Crystal & System & Functional & Remark & Binding energy offset of the indium 3d5/2 photoemission peak from the substrate's own peak [eV] \\
\hline
pristine bixbyite-type In2O3(111) & surface In atom (bonded to 4 O, and to O of the adsorbate; 0.9 Å below the adsorbate-free surface's top heavy atom) beside adsorbed atomic O, adsorbate coverage of 0.56 per nm² & HSE06 ΔSCF on r2SCAN+rVV10 geometries & a bond of the surface opens & -0.27 \\
bare InP(110) & surface In atom (bonded to 3 P, and to C of the adsorbate; level with the adsorbate-free surface's top heavy atom) beside the adsorbed product of the step AlMe3 → AlMe2* + Me*, coverage 0.68 per nm² & HSE06 ΔSCF on r2SCAN+rVV10 geometries & its lab check passed, but had no case like this; the product may have lower forms & -0.31 \\